Calculated properties

PBEsol+SOC predicts that the (010) CaSn2Se3 surface in C2/m (12.7 Å film) (remark: doubtful: it includes the strain energy of another functional's geometry) has a surface energy γ of 0.47 J/m2.
r2SCAN meta-GGA predicts that the (100) Ni2CuAl surface in I4/mmm (3.7 Å film) has a surface energy γ of 2.22 J/m2.
PET-MAD-S 1.6 (machine-learned potential) predicts that the (100) HfTi2C surface in Cmmm (6.9 Å film) has a surface energy γ of 2.11 J/m2.
HSE06 hybrid DFT gives the (100) YNiCu surface in Pmma (10.0 Å film) (remark: doubtful: it includes the strain energy of another functional's geometry) a surface energy γ of 1.35 J/m2.